DFT results

Formula; Space group; System; Method; Remark; Result
NbPdWZr; Immm, orthorhombic; [010] axis strained uniaxially by -1%; DFT (PBEsol); without LO-TO splitting; highest phonon wavenumber at q = 0 (without LO–TO splitting) 253 cm^-1
Mg4OSb2; I4/mmm, tetragonal; -; MACE-MPA-0 (machine-learned potential); -; lowest ω_opt(Γ) (< 0 if imaginary) 78.42 cm^-1
GaTa3; Pmmn, orthorhombic; -; PET-OMAD-S (machine-learned potential); without LO-TO splitting; highest phonon wavenumber at q = 0 (without LO–TO splitting) 214 cm^-1
CaO8P2Sn; C2/m, monoclinic; -; TPSSh; -; calculated lowest direct band-gap energy E_dir 5.117 eV
OSb2Sr5Te; P4/mmm, tetragonal; -; DFT (PBEsol); without LO-TO splitting; highest phonon wavenumber at q = 0 (without LO–TO splitting) 318 cm^-1
Cu5Pd; Cmmm, orthorhombic; -; EAM (force field); -; atomic volume 12.4 A^3/atom
InB3N4; P-43m; -1% biaxial strain in the (111) plane; SCAN; -; atomic volume 7.9 A^3/atom
Cd5MgSe4Te2; P31m, trigonal; -; DFT (PBEsol); doubtful; "⟨ε∞⟩ 7.432; κl,avg (300 K) 3.094 W m⁻¹ K⁻¹; phonon thermal conductivity perpendicular to the c-axis at 300 K 3.131 W m⁻¹ K⁻¹; κL along the c axis at 300 K 3.020 W m⁻¹ K⁻¹; average κL at 300 K (isotopically pure) 3.128 W m⁻¹ K⁻¹; isotropically averaged refractive index n(λ → ∞) 2.726"